formula, symmetry, method, remark, result
Ra2SbI, No. 166, r²SCAN+rVV10 shifted to the HSE06 gap, -, calculated onset energy in excess of the band gap Eg 0.02 eV; optical absorption edge at 10 μm⁻¹ (direct transitions only) 2.21 eV; absorption coefficient at 589 nm from direct transitions 8.3 per μm; theoretical maximum power conversion efficiency of a 0.5 μm thick solar cell from direct absorption 28.5 %
Re2N, P63/mmc, r2SCAN, "metallic, and in good metals electrons carry most of the heat", bulk-to-shear modulus ratio 2.00; longitudinal acoustic velocity 6.11 km s⁻¹; transverse acoustic velocity 3.35 km s⁻¹; mean sound velocity vm 3.73 km s⁻¹; Debye temperature θD 494 K; theoretical minimum κL 1.4 W/(m·K)
barium strontium molybdenum oxide (Ba2SrMoO6), No. 87, r2SCAN, -, electron mass m* in the basal (ab) plane 1.2 mₑ; effective electron mass in the c direction 0.75 mₑ
barium lutetium iron oxide (Ba2LuFeO6), No. 225, r²SCAN+U shifted to the HSE06 gap, -, absorption coefficient at 589 nm from direct transitions 0.00 per μm; theoretical maximum power conversion efficiency of a 0.5 μm thick solar cell from direct absorption 12.8 %
Pt6AuZn5 intermetallic, No. 71, r2SCAN, -, E_form -0.52 eV atom⁻¹
Ag2PSe5, No. 1, r²SCAN+rVV10, -, "ħω_p (intraband, unscreened) 2.23 eV; smallest principal Drude plasma energy ħω_p 1.24 eV; energy of the lowest plasmon mode 16.91 eV; total solar absorptance of an opaque surface 68 %; daylight transmission at 10 nm thickness 48 %; spectral width of the indefinite-permittivity range 0.22 eV"
ZrTi2 intermetallic, No. 63, r2SCAN, -, intensity reflection coefficient at 450 nm 60 %; intensity reflection coefficient at 550 nm 63 %; intensity reflection coefficient at 633 nm 62 %; intensity reflection coefficient at 650 nm 63 %
YCuGa intermetallic, No. 194, r2SCAN, -, ρλ product along the least favorable axis 17.6 ×10⁻¹⁶ Ω m²
RuO2F, Pnna, r2SCAN, -, mean combined spin moment of each Ru atom and the polarization it induces 2.18 μ_B
Au4In2Bi3 intermetallic, No. 12, r²SCAN+rVV10, -, ρλ product along the least favorable axis 20.5 ×10⁻¹⁶ Ω m²
cesium silver vanadium selenide (Cs2AgVSe4), No. 70, r²SCAN+rVV10, -, average atomic basin volume of cesium from Bader analysis 38.4 Å3; average atomic basin volume of silver from Bader analysis 22.7 Å3; average atomic basin volume of vanadium from Bader analysis 10.7 Å3; average atomic basin volume of selenium from Bader analysis 38.6 Å3
La5Si3P, P63/mcm, r2SCAN, -, interband imaginary permittivity ε″ at 3 eV 13; interband imaginary permittivity ε″ at 5 eV 9.9
Ag2As2Se5, No. 12, r²SCAN+rVV10, -, Ag 4d contribution to N(EF) in states per eV per Ag atom 0.22; As 4s contribution to N(EF) in states per eV per As atom 0.006; As 4p contribution to N(EF) in states per eV per As atom 0.045; Se 4p contribution to N(EF) in states per eV per Se atom 0.51
copper hafnium telluride (Cu2HfTe3), No. 12, r2SCAN, -, average atomic basin volume of copper from Bader analysis 15.2 Å3; average atomic basin volume of hafnium from Bader analysis 14.8 Å3; average atomic basin volume of tellurium from Bader analysis 35.1 Å3
C12H14N2O4SZn, No. 2, r²SCAN+rVV10 shifted to the HSE06 gap, -, optical absorption edge at 1 μm⁻¹ (direct transitions only) 3.46 eV; calculated onset energy in excess of the band gap Eg 0.12 eV; optical absorption edge at 10 μm⁻¹ (direct transitions only) 4.36 eV; absorption coefficient at 589 nm from direct transitions 0.00 per μm; theoretical maximum power conversion efficiency of a 0.5 μm thick solar cell from direct absorption 1.0 %
sodium strontium uranium telluride (Na3Sr2UTe6), No. 12, r²SCAN+rVV10, -, conduction-band density-of-states effective mass 6.9 mₑ; NC (300 K) 4.5e+20 cm⁻³; energy of the next same-spin conduction band above the lowest conduction band 0.00 eV; mh* 1.9 mₑ; valence band DOS mass 4.4 mₑ; valence band effective density of states Nv at 300 K 2.3e+20 cm⁻³